DFT results

When orthorhombic NbPSe (Immm) (r²SCAN geometry, a < b < c setting) is calculated with PBEsol + Boltzmann transport with a constant mean free path (remark: the same calculation in r2SCAN missed its lab check; a component's sign depends on the scattering that is assumed; so anisotropic that a polycrystal's value can lie far from the mean), the ordinary weak-field Hall coefficient at 295 K (negative if electron-like) (field along a) is -0.605 ×10⁻¹⁰ m³/C, the ordinary weak-field Hall coefficient at 295 K (negative if electron-like) (field along b) is -4.25 ×10⁻¹⁰ m³/C, the ordinary weak-field Hall coefficient at 295 K (negative if electron-like) (field along c) is -3.44 ×10⁻¹⁰ m³/C and the ordinary weak-field Hall coefficient at 295 K (negative if electron-like) (averaged over directions) is -2.77 ×10⁻¹⁰ m³/C.
We ran ωB97M-V/SMD//B3LYP-D4 on the second transition state (TS2) in the mechanism by which H2SO4 cleaves the Al–O bond of Al(OH)2(H2O)-OAl(OH)2(H2O) (a cluster representing Al2O3) in water (3 further explicit waters, etchant at 1 mol/L, its parts already together, a path on which the metal first binds the new group; at this point: Al-O breaks and 2 H transfers) and found that its Al-O Wiberg bond order (bond to the leaving group) is 0.24, its intrinsic atomic orbital charge on the central Al is 1.45 e and its intrinsic atomic orbital charge on the leaving O is -0.76 e.
We ran rev-vdW-DF2//r2SCAN+rVV10 on the reaction O-H* + O-Hf(NEtMe)3* → (O)2Hf(NEtMe)2* + HNEtMe (later ligand exchange; following O-H* + Hf(NEtMe)4 → O-Hf(NEtMe)3* + HNEtMe; the grafted Hf is bonded to two O of the surface) on monoclinic ZrO2(-111) with a bridging hydroxyl coverage of 4.5 OH/nm² (slab model with a 1.33 nm² lateral cell) (remark: not checked against measurements; other bonds change too) and found that its reaction energy (to the separated products) is 1.21 eV and its desorption energy of the gaseous product is 0.50 eV.
We ran CCSD(T)//PBE0-D3(BJ) on the gas-phase reaction B(OiPr)3 + NH3 → B(NH2)(OiPr)2 + iPrOH (remark: not checked against measurements; the barrier from the reactants' complex may be much higher) and found that its activation enthalpy at 298 K (one step, from separated reactants) is 110.8 kJ/mol.
When CH3CH(CH3)O* → CH3CHCH3* + O* on the Si-terminated C54-TiSi2(111) surface is calculated with harmonic transition-state theory on r2SCAN+rVV10//rev-vdW-DF2 (remark: the same calculation in rev-vdW-DF2 missed its lab check on barriers), the log10 of the forward rate constant in s⁻¹ (200 °C) is 3.0, the log10 of the forward rate constant in s⁻¹ (300 °C) is 4.9, the log10 of the forward rate constant in s⁻¹ (400 °C) is 6.2 and the log10 of the backward rate constant in s⁻¹ (300 °C, per site at unit coverages) is -1.6.
We ran hybrid DFT (HSE06) on a near-interface Si dangling bond with three Si back-bonds at HfO2/Si(001) (0.7 Å from the bottom HfO2/Si(001) interface (interface 2), on the Si side) (remark: one site in one model) and found that its net spin moment (charge state 0) is 1 μB, its length of the Si atom's shortest bond, to Si (charge state 0) is 2.328 Å, its intrinsic atomic orbital (IAO) charge of the Si atom (charge state 0) is -0.13 e and its largest Hirshfeld spin of one atom, on Si (charge state 0) is 0.48 μB.
We ran transition-state theory with Eckart tunneling on PBE0-D3(BJ)//ωB97X-D3(BJ) on the gas-phase reaction Al(CH3CH(CH3)O)(CH3)2 + Si(OH)(OSiH3)3 → Al(CH3CH(CH3)O)(CH3)(OH) + Si(CH3)(OSiH3)3 (second reactant: a molecular model of a lone silanol; surface modeled: silica) (remark: not checked against measurements) and found that its log10 of the rate constant in cm³ molecule⁻¹ s⁻¹ (100 °C, high-pressure limit) is -22.3, its log10 of the rate constant in cm³ molecule⁻¹ s⁻¹ (200 °C, high-pressure limit) is -21.6, its log10 of the rate constant in cm³ molecule⁻¹ s⁻¹ (300 °C, high-pressure limit) is -21.1 and its log10 of the rate constant in cm³ molecule⁻¹ s⁻¹ (400 °C, high-pressure limit) is -20.7.
We ran ωB97X-D3(BJ) on gaseous AlOF2⁺ (triplet, cation of: difluorooxoaluminium) and found that its Hirshfeld charge on the Al atom is 1.09 e, its Hirshfeld charge on the O atom is 0.34 e, its Hirshfeld charge on each F atom is -0.22 e, its Hirshfeld spin population on the Al atom is 0.05, its Hirshfeld spin population on the O atom is 1.93 and its Hirshfeld spin population on each F atom is 0.01.
We ran r2SCAN with HSE06 band edges on interstitial Na in B-ditantalum pentoxide (C2/c) (remark: a lower state may be missing; such peaks were too low in GaN) and found that its emission peak if radiative (hole capture at charge 0) is 3.30 eV.
When tetrakis(dimethylamido)hafnium adsorbed on a full inhibitor layer of trimethoxy(propyl)silane (bound by Si(nPr)(OMe)3 + H* → SiC5H13O2* + CH4O; 2.5 per nm²), less one molecule per cell, on amorphous HfO2 with 6.7 OH per nm² (1.19 nm² cell, gas at 10 Pa) is calculated with transition-state theory on HSE06-D3(BJ)//r2SCAN+rVV10 (remark: not checked against measurements; one patch of a glass that a learned potential made; with estimated vibrations), the log10 of the equilibrium fractional coverage by the intact molecule, ignoring reactions (250 °C) is -6.3.
When the reaction Mo(PhEt)2 → C16H19Mo* + H* (by C-H scission, on the surface's metal atoms; Mo(PhEt)2 = bis(ethylbenzene)molybdenum) at a full inhibitor layer of pyridine (bound by pyridine → C5H4N* + ½ H2; 4.5 per nm²), less one molecule per cell, on clean (100)-oriented TiN surface (1.78 nm² of surface per supercell) is calculated with rev-vdW-DF2//r2SCAN+rVV10 (remark: not checked against measurements; a structure isn't fully relaxed; other bonds change too), the reaction energy (from the separated reactants to the adsorbed products) is 0.20 eV.
We ran scalar-relativistic MP2 on the Li + As system (two neutral atoms in free space) (zero of energy at infinitely separated atoms, lowest electronic state obtained) (remark: not checked against measurements) and found that its interaction energy (0.8 Å apart) is 49.83 eV, its interaction energy (0.9 Å apart) is 32.03 eV, its interaction energy (1 Å apart) is 21.44 eV, its interaction energy (1.1 Å apart) is 14.81 eV, its interaction energy (1.2 Å apart) is 10.45 eV and its interaction energy (1.3 Å apart) is 7.463 eV.
We ran rev-vdW-DF2//r2SCAN+rVV10 on an inhibitor layer of ethanethiol (bound by EtSH → C2H5S* + ½ H2) on Cu(111) (clean surface) (1.48 nm² of surface per supercell) (remark: r2SCAN+rVV10 missed its lab check on layers' densities and losses) and found that its reaction energy per added molecule (from 4 to 4.7 per nm²) is -1.15 eV, its reaction energy per added molecule (from 4.7 to 5.4 per nm²) is -0.97 eV, its reaction energy per added molecule (from 5.4 to 6.1 per nm²) is -1.22 eV and its reaction energy per added molecule (from 6.1 to 6.7 per nm²) is 0.70 eV.
When magnesium- and zirconium-codoped wurtzite Al0.75Sc0.25N, with 4.17% and 4.17% of cation sites occupied, respectively (no applied stress, one SQS realization with cell contents Al32Sc12Zr2Mg2N48) is calculated with DFT (r2SCAN) (remark: not checked against measurements), the lattice constant a is 3.259 Å and the lattice constant c is 5.022 Å.
When the aqueous reaction HF + Si(OH)(SiH3)3 → SiF(SiH3)3 + H2O (undissociated molecules at 1 mol/L in pure water, no explicit solvent) is calculated with ωB97M-V/C-PCM//B3LYP-D4 (remark: checked against only a few measurements), the Gibbs energy of reaction at 25 °C is -28.6 kJ/mol.
When the third transition state in the aqueous cleavage of the Si-O bond of Si(OH)F2-OSiH3 (a cluster model of SiO2) by water (helped by H2PO4⁻) (3 further explicit waters, etchant at 1 mol/L, associative path; at this point: H transfer) is calculated with ωB97M-V/SMD//B3LYP-D4, the Si-O Wiberg bond order (bond to the leaving group) is 0.42, the intrinsic atomic orbital charge on the central Si is 1.96 e and the intrinsic atomic orbital charge on the leaving O is -0.91 e.
We ran scalar-relativistic LDA on an isolated pair of neutral V and Hf atoms (lowest electronic state found, spin-unrestricted) (remark: unlike r2SCAN's) and found that its net number of unpaired spins (1.5 Å apart) is 3.
When the tetragonal (P42/nmc) phase of HfO2 doped with Sr on 6.25% of cation sites, with 3.12% of the O sites vacant for charge compensation (in-plane lattice fixed to the polar phase's (001) plane at 0% biaxial strain, most stable orientation of this phase, one Hf30Sr2O62 special quasirandom structure) is calculated with DFT (r2SCAN) (remark: not checked against measurements; the tetragonal cell is distorted, and is tetragonal only on average), the shortest edge of the pseudocubic cell is 5.036 Å, the middle edge of the pseudocubic cell is 5.109 Å and the longest edge of the pseudocubic cell is 5.274 Å.
When Si–N bond cleavage in Si(NHSiH3)2(NH2)-NHSiH3 (silicon nitride cluster model) via acid hydrolysis with aqueous H3O⁺ (1 M etchant, 3 more waters treated explicitly, associative channel) is calculated with LC-ωPBE-D3(BJ)/SMD//B3LYP-D4 (remark: this method missed its lab check; the change with temperature is unreliable; ωB97M-V's Si-N barriers are far below those from measured etch rates), the log10 of the Eyring rate per bond in s⁻¹ (80 °C, 1 mol/L of etchant) is 7.9 and the log10 of the Eyring rate per bond in s⁻¹ (160 °C, 1 mol/L of etchant) is 7.2.
We ran rev-vdW-DF2 on the I-elimination step SiI3N(C(CH3)(NCH3))(CH3)(ad) → SiI2N(C(CH3)(NCH3))(CH3)(ad) + I(ad) on the Ni termination of δ-Ni2Si(100) (axis convention b < a < c) and found that its Si-I distance in the transition state (breaking bond) is 2.66 Å, its magnitude of the transition state's imaginary frequency (rigid slab) is 26 cm-1, its net Bader charge on the adsorbate in the transition state is -0.06 e and its zero-point correction to the forward barrier is -0.01 eV.
When an isolated pair of neutral Ca and Kr atoms (lowest electronic state found, the interaction energy over the bare nuclei's repulsion) is calculated with scalar-relativistic r2SCAN (remark: not checked against measurements), the screening function (0.6 Å apart) is 0.0433, the screening function (0.7 Å apart) is 0.0316, the screening function (0.8 Å apart) is 0.0238, the screening function (0.9 Å apart) is 0.0179, the screening function (1 Å apart) is 0.0134 and the screening function (1.1 Å apart) is 0.0101.
When SiMe3(NMe2) adsorbed on a free sheet of graphene (molecular adsorption, coverage 0.77 nm⁻²) is calculated with r2SCAN+rVV10, the deformation energy of the surface is 0.00 eV, the deformation energy of the adsorbate is 0.01 eV, the interaction energy of the deformed adsorbate and surface is -0.54 eV and the nonlocal dispersion term of the adsorption energy is -0.36 eV.
We ran HSE06+rVV10 on r2SCAN+rVV10 geometries on one Ag atom on a freestanding ML h-BN membrane with a tetra-vacancy (B site and its three nearest-neighbour sites empty) (relaxed adsorbed position, 68 atoms per periodic cell of the sheet) and found that its highest filled level relative to the vacuum (on the atom's side) is -3.64 eV and its lowest empty level relative to the vacuum (on the atom's side) is -2.46 eV.
We ran r2SCAN+rVV10 on a free-standing (101) film of 5 cation layers cut from tetragonal (P42/nmc) Hf0.5Zr0.5O2 (indexed on a 3.6 × 3.6 × 5.2 Å cell, Hf and Zr in alternate planes, with 3 HCl taken up on each face per 45 Å² cell) (remark: not checked against measurements; it may have no barrier to the lower form; sensitive to the arrangement of H; only metastable) and found that its mean cation Bader charge in cation layer 1 (counted from the face with the higher vacuum level) is 2.65 e, its mean cation Bader charge in cation layer 2 (counted from the face with the higher vacuum level) is 2.67 e, its mean cation Bader charge in cation layer 3 (counted from the face with the higher vacuum level) is 2.68 e, its mean cation Bader charge in cation layer 4 (counted from the face with the higher vacuum level) is 2.67 e and its mean cation Bader charge in cation layer 5 (counted from the face with the higher vacuum level) is 2.64 e.